Computed values

r2SCAN+rVV10 run on monoclinic LiBC2O4F2·2H2O in P2_1/c, #14 finished: ΔE(VB1–VB2) = 0.00 eV
r2SCAN run on cubic Al6Cd4O12Te in I-43m, #217 finished: ΔE(VB1–VB2) = 0.00 eV
r2SCAN run on Dy3CuGeSe7 in P63 finished: ΔE(VB1–VB2) = 0.00 eV
r2SCAN run on LaScGe2O7 in C2 finished: ΔE(VB1–VB2) = 0.17 eV
r2SCAN run on Li3RhH6 in Pnma finished: ΔE(VB1–VB2) = 0.00 eV
r2SCAN run on hexagonal CuS7SiTm3 in P6_3, #173 finished: ΔE(VB1–VB2) = 0.00 eV
r2SCAN+rVV10 run on trigonal Cl6Mg2Sn in P-31m, #162 finished: ΔE(VB1–VB2) = 1.25 eV
r2SCAN+rVV10 run on orthorhombic Br7CsIn2Sn2 in Imm2, #44 finished: ΔE(VB1–VB2) = 0.21 eV
r2SCAN+rVV10 run on triclinic C16H13NO3 in P-1, #2 finished: ΔE(VB1–VB2) = 0.07 eV
r2SCAN run on rhombohedral Ca3GaN3 in R3m, #160 finished: ΔE(VB1–VB2) = 0.00 eV
r2SCAN run on tetragonal HfMgMoO6 in P4_2nm, #102 finished: ΔE(VB1–VB2) = 0.24 eV
r2SCAN+rVV10 run on trigonal B2Br8CsRb in P-3, #147 finished: ΔE(VB1–VB2) = 0.00 eV
r2SCAN+rVV10 run on C17H11ClO2 in P21 finished: ΔE(VB1–VB2) = 0.00 eV
r2SCAN run on trigonal CaCdF6Sr in P-31c, #163 finished: ΔE(VB1–VB2) = 0.00 eV
r2SCAN+rVV10 run on C10H10N4PtS4 in P-1 finished: ΔE(VB1–VB2) = 0.05 eV
r2SCAN+rVV10 run on triclinic NbRb2Se3 in P-1, #2 finished: ΔE(VB1–VB2) = 1.14 eV
r2SCAN run on tetragonal Bi2Cu2O2STe in P4mm, #99 finished: ΔE(VB1–VB2) = 0.49 eV
r2SCAN run on rhombohedral C2O6SrZn in R-3, #148 finished: ΔE(VB1–VB2) = 0.17 eV
r2SCAN+rVV10 run on orthorhombic Br3ClPbRb2 in Immm, #71 finished: ΔE(VB1–VB2) = 1.22 eV
r2SCAN+rVV10 run on triclinic C5H16N2O11S2U in P-1, #2 finished: ΔE(VB1–VB2) = 0.01 eV
r2SCAN run on Ca7Mg2N6 in C2/m finished: ΔE(VB1–VB2) = 0.03 eV
r2SCAN+rVV10 run on K2TiI2Cl4 in I4/mmm finished: ΔE(VB1–VB2) = 0.00 eV
r2SCAN run on trigonal Ba3Hf2O9Pb in P-3m1, #164 finished: ΔE(VB1–VB2) = 0.00 eV
r2SCAN run on triclinic AuO6Sc3 in P-1, #2 finished: ΔE(VB1–VB2) = 0.41 eV
r2SCAN+rVV10 run on monoclinic Ba2LaNaS4 in P2/m, #10 finished: ΔE(VB1–VB2) = 0.00 eV
r2SCAN+rVV10 run on monoclinic S2Se2SnSr2 in P2_1/m, #11 finished: ΔE(VB1–VB2) = 0.55 eV
r2SCAN run on tetragonal KTl(CN)4 (potassium tetracyanothallate(III)) in I4_1/a, #88 finished: ΔE(VB1–VB2) = 0.00 eV
r2SCAN+rVV10 run on orthorhombic Ce2K2S5 in Cmce, #64 finished: ΔE(VB1–VB2) = 0.00 eV
r2SCAN run on rhombohedral B2O6PrSc in R-3, #148 finished: ΔE(VB1–VB2) = 0.30 eV
r2SCAN+rVV10 run on trigonal AgSe2Y in P3m1, #156 finished: ΔE(VB1–VB2) = 0.00 eV
r2SCAN+rVV10 run on monoclinic C8H10 in P2_1/c, #14 finished: ΔE(VB1–VB2) = 0.00 eV
r2SCAN+rVV10 run on orthorhombic SeO2 (selenium dioxide) in P2_12_12_1, #19 finished: ΔE(VB1–VB2) = 0.00 eV